Computed values

CHfN3Zr3 (No. 156) by DFT-PBEsol → E_form -1.63 eV/atom
AuSb2Sn2 (No. 41) by DFT-PBEsol → E_form -0.02 eV/atom
YCo2Ni2B (C222) by DFT-PBEsol → E_form -0.41 eV/atom
Hf5N6Ti (No. 123) by DFT-PBE (remark: doubtful: it includes the strain energy of another functional's geometry) → E_form -1.66 eV/atom
Te4WZr (No. 31) by PBE+D3(BJ) → E_form -0.36 eV/atom
N2TiZr (No. 59) by RPBE (remark: doubtful: it includes the strain energy of another functional's geometry) → E_form -1.49 eV/atom
Ga2NiPt (No. 123) by MACE-MPA-0 (machine-learned potential) (remark: doubtful: it relaxed to a cell whose proportions differ from the given one's by over 8%) → E_form -0.42 eV/atom
AsHgK (No. 194) by DFT-r2SCAN → E_form -0.46 eV/atom
Na4MoWO8 (F-43m) by DFT-PBEsol → E_form -2.13 eV/atom
C5Ge3Pb4Si4 (No. 6) by DFT (LDA) (remark: doubtful: it includes the strain energy of another functional's geometry) → E_form 0.74 eV/atom
Al2N4ScY (No. 47) by PET-OMat-S (machine-learned potential) → E_form -1.24 eV/atom
BaCaGe2H4O8 (No. 82) by MACE-MPA-0 (machine-learned potential) → E_form -1.96 eV/atom
AlAs6GaIn4 (No. 8) by PET-OMAD-S (machine-learned potential) → E_form -0.25 eV/atom
Al3Ga4InSb8 (No. 1) by MACE-MPA-0 (machine-learned potential) → E_form -0.16 eV/atom
α-sodium disulfide by PBE+D3(BJ) (remark: doubtful: it includes the strain energy of another functional's geometry) → E_form -0.97 eV/atom [experiment: formation enthalpy = -397 kJ/mol for Na2S2, or -1.029 eV/atom (298 K)]
GeSi4Sn (No. 156) by SCAN (remark: doubtful: it includes the strain energy of another functional's geometry) → E_form 0.12 eV/atom